Computed values

[B3LYP-D4/C-PCM] the second intermediate in the aqueous cleavage of the Sn-O bond of Sn(OH)3-OSn(OH)3 (a cluster model of SnO2) by HF2⁻, 2 further explicit waters, etchant at 1 mol/L, a path on which the metal first binds the new group; at this point: with the bond whole and a new group other than water on the metal: Sn-O distance (bond to the leaving group) = 2.159 Å
[B3LYP-D4/C-PCM] second intermediate in the aqueous cleavage of the Sn-O bond of SnF3-OSi(OH)3 (a cluster model of a silicate of Sn) by H3PO4, 3 further explicit waters, etchant at 1 mol/L, a path on which the metal first binds the new group; at this point: with the bond whole and a new group other than water on the metal: Sn-O distance (bond to the leaving group) = 2.177 Å
[B3LYP-D4/C-PCM] first transition state in the aqueous cleavage of the Sn-O bond of Sn(CH3)(OH)2-OSn(OH)2CH3 (a cluster model of a tin-oxo resist) by HF with H3O⁺, 3 further explicit waters, etchant at 1 mol/L, its parts already together, a path on which the metal first binds the new group; at this point: Sn-F forms and H transfer (remark: the vibrations don't confirm a saddle): Sn-O distance (bond to the leaving group) = 2.056 Å, magnitude of the imaginary frequency = 21 cm-1, Sn-F distance (forming bond) = 2.969 Å, angle between the forming bond and the bond to the leaving group = 72 degrees
[B3LYP-D4/C-PCM] intermediate formed during Sn–O scission of the SnO₂ model cluster Sn(OH)₂F-OSn(OH)₃ by aqueous HCl, 3 further explicit waters, etchant at 1 mol/L, its parts already together, a path on which the metal first binds the new group; at this point: with the bond whole and a new group other than water on the metal: Sn-O distance (bond to the leaving group) = 2.139 Å, Sn-Cl distance (new bond) = 2.436 Å, angle between the new bond and the bond to the leaving group = 93 degrees